Calculated properties

Zn₆S₃Se₂Te (No. 8), Cl substituting for S (ClS) (site 2 of 3), substitution level 1/9; OFR2 (remark: doubtful: it includes the strain energy of another functional's geometry); energy of substitution 1.64 eV
SrGaP (No. 62), Cl substituting for P (ClP), substitution level 1/8; WC (remark: doubtful: it includes the strain energy of another functional's geometry); energy of substitution -0.93 eV